Computed values

## SrAgBr₆ (P1̄)
DFT-PBEsol results
Debye temperature ΘD from the average sound velocity: 116.7 K

## chromium diarsenide (Pnnm)
DFT-PBEsol results
remark: not the ground state
Debye temperature ΘD from the average sound velocity: 391.0 K